First-principles data

crystal  case  theory  remark  length of the C–H bond [Å]  length of the C–N bond [Å]  r(C-C) [Å]  perpendicular height above the outermost heavy atom of the adsorbate-free substrate [Å]
Mo(110), with half a layer of O in threefold hollows (2×1)  C atom (in C3H8N; bonded to 2 H, N and C) of reacted Hf(NEtMe)4 (split into C9H24HfN3 (on Mo and O) and C3H8N (on Mo)), coverage 0.55 per nm²  r2SCAN+rVV10  other products may be lower  1.10  1.48  1.52  1.7